Computed values

optPBE-vdW predicts that Ca2NiAgC (space group P4/mmm) has an electronic DOS in a window of about ±0.4 eV centered on the Fermi energy of 0.397 states/eV per atom. DFT (r2SCAN) gives Al4Ni2CoRu (space group Pmm2, orthorhombic) (remark: doubtful: the average over energy may be far from the value at the Fermi level itself, and can even change the other way) an electronic DOS in a window of about ±0.4 eV centered on the Fermi energy of 0.439 states/eV per atom. DFT (r2SCAN) predicts that a neutral Nb vacancy (site 1 of 2) in Sr4Nb3O10 (space group I4/mmm) (34-atom cell) has an electronic DOS in a window of about ±0.4 eV centered on the Fermi energy of 0.043 states/eV per atom. DFT-PBEsol gives Sn substituting for Al (4-fold site) in La2ScPt4Al3 (space group C222) (1 in 9) an electronic DOS in a window of about ±0.4 eV centered on the Fermi energy of 0.720 states/eV per atom. r2SCAN+SOC gives fluorine on the boron site in Ir5Mg2B2As (space group P4/mbm, tetragonal) (1 out of 12) an electronic DOS in a window of about ±0.4 eV centered on the Fermi energy of 0.272 states/eV per atom. GAM gives SnPd4Ag (space group F-43m, cubic) an electronic DOS in a window of about ±0.4 eV centered on the Fermi energy of 0.637 states/eV per atom. DFT (r2SCAN) predicts that Hg substituting for Ga (site 2 of 2) in MgZrGa6 (space group P4/mmm) (1 in 24) has an electronic DOS in a window of about ±0.4 eV centered on the Fermi energy of 0.343 states/eV per atom. optB88-vdW predicts that sulfur on the phosphorus site (site 2 of 3) in In6N2P3Sb (space group Pm, monoclinic) (1 out of 6) has an electronic DOS in a window of about ±0.4 eV centered on the Fermi energy of 0.165 states/eV per atom. hybrid DFT (HSE06) predicts that Rh3Ti4 (space group R-3, rhombohedral) has an electronic DOS in a window of about ±0.4 eV centered on the Fermi energy of 0.713 states/eV per atom. hybrid DFT (HSE06) predicts that Au7Pd (space group Fm-3m, cubic) has an electronic DOS in a window of about ±0.4 eV centered on the Fermi energy of 0.240 states/eV per atom. DFT-PBEsol predicts that a neutral niobium-on-gold antisite in AuCo4Nb (space group F-43m, cubic) (24-atom supercell) has an electronic DOS in a window of about ±0.4 eV centered on the Fermi energy of 1.382 states/eV per atom, a spin polarization around the Fermi energy of -34.38 %, a M_tot per cell of 8.011 μB and a largest local spin magnetic moment μ_spin of 0.619 μB. hybrid DFT (HSE06) predicts that Zn15In (space group P-6m2) has an electronic DOS in a window of about ±0.4 eV centered on the Fermi energy of 0.188 states/eV per atom. DFT (r2SCAN) gives NiFe3Zr2 (space group P6_3/mmc, hexagonal) (remark: doubtful) an electronic DOS in a window of about ±0.4 eV centered on the Fermi energy of 0.847 states/eV per atom and a largest local spin magnetic moment μ_spin of 2.509 μB. HSE12 gives a neutral Au vacancy in ZrCo4Au (space group F-43m) (24-atom cell) an electronic DOS in a window of about ±0.4 eV centered on the Fermi energy of 0.275 states/eV per atom, a spin polarization around the Fermi energy of 3.72 % and a largest local spin magnetic moment μ_spin of 2.079 μB. r2SCAN+rVV10 gives manganese on the cobalt site (next to 5 Si and 3 V) in Co2VSi3 (space group R3m, rhombohedral) (1 out of 8) an electronic DOS in a window of about ±0.4 eV centered on the Fermi energy of 0.591 states/eV per atom. DFT-PBEsol gives the neutral silver vacancy (next to 4 Ag, 5 Hf and 1 Pd) in Ag3PdHf2 (space group P4mm, tetragonal) (24-atom supercell) an electronic DOS in a window of about ±0.4 eV centered on the Fermi energy of 0.454 states/eV per atom. hybrid DFT (HSE06) gives the neutral platinum vacancy in Pt2RhY (space group P4/mmm, tetragonal) (32-atom supercell) an electronic DOS in a window of about ±0.4 eV centered on the Fermi energy of 0.659 states/eV per atom. DFT (r2SCAN) gives Sr2Pd3AuSnGe3 (space group Cm) an electronic DOS in a window of about ±0.4 eV centered on the Fermi energy of 0.448 states/eV per atom and an energy relative to the composition-weighted average of Sr2Pd4SnGe3 and Sr2Au4SnGe3 in their P-4m2 forms of -0.780 meV/atom. DFT (r2SCAN) gives lead on the aluminum site (next to 1 Al and 11 Cu) in Al3Cu8 (space group C2/m, monoclinic) (with 16.7% lead) an electronic DOS in a window of about ±0.4 eV centered on the Fermi energy of 0.262 states/eV per atom. SOGGA predicts that the neutral copper vacancy (14-fold site) in Al2ZnCu3 (space group Imma, orthorhombic) (24-atom supercell) has an electronic DOS in a window of about ±0.4 eV centered on the Fermi energy of 0.197 states/eV per atom. mBEEF predicts that Ga3ZnIr4Ca2 (space group P-4m2, tetragonal) has an electronic DOS in a window of about ±0.4 eV centered on the Fermi energy of 0.375 states/eV per atom. GAM predicts that Na substituting for Pt in L12 TiPt3 (space group Pm-3m) (1 in 24) has an electronic DOS in a window of about ±0.4 eV centered on the Fermi energy of 0.986 states/eV per atom. MS-PBEl predicts that boron on the nitrogen site (next to 4 Hf, 1 Mo and 1 Ti) in MoTiHf2N2 (space group Amm2, orthorhombic) (1 out of 8) has an electronic DOS in a window of about ±0.4 eV centered on the Fermi energy of 0.512 states/eV per atom. r2SCAN+rVV10 predicts that Mg substituting for Zr in 1T-ZrTe2 (space group P-3m1) (1 in 9) (remark: doubtful) has an electronic DOS in a window of about ±0.4 eV centered on the Fermi energy of 0.263 states/eV per atom. HSE03 gives nitrogen on the oxygen site (site 2 of 6) in ZrSc3O6 (space group P2_1/m, monoclinic) (1 out of 24) an electronic DOS in a window of about ±0.4 eV centered on the Fermi energy of 0.061 states/eV per atom. DFT (r2SCAN) gives scandium on the titanium site in In3Ir2Ti3 (space group P-62m, hexagonal) (1 out of 9) an electronic DOS in a window of about ±0.4 eV centered on the Fermi energy of 0.419 states/eV per atom. rVV10 gives arsenic on the selenium site (site 1 of 4) in Pt3SnSe8 (space group P-3m1, trigonal) (1 out of 32) an electronic DOS in a window of about ±0.4 eV centered on the Fermi energy of 0.245 states/eV per atom. SCAN+rVV10 predicts that a neutral indium-on-palladium antisite (site 3 of 3) in Sn3InPd4Ba2 (space group P-4m2, tetragonal) (30-atom supercell) has an electronic DOS in a window of about ±0.4 eV centered on the Fermi energy of 0.518 states/eV per atom. N12 predicts that SrRh2Sn2 (space group Cmme) has an electronic DOS in a window of about ±0.4 eV centered on the Fermi energy of 0.600 states/eV per atom. r2SCAN+SOC gives AlZrHf2 (space group P4/mmm, tetragonal) an electronic DOS in a window of about ±0.4 eV centered on the Fermi energy of 0.785 states/eV per atom. DFT-PBEsol gives the neutral carbon vacancy (next to 6 Ta) in WTaC (space group P-3m1, trigonal) (48-atom supercell) an electronic DOS in a window of about ±0.4 eV centered on the Fermi energy of 0.430 states/eV per atom. r2SCAN+SOC gives molybdenum on the tantalum site (site 2 of 3) in W3NbTa2 (space group C2/m, monoclinic) (1 out of 12) an electronic DOS in a window of about ±0.4 eV centered on the Fermi energy of 0.675 states/eV per atom.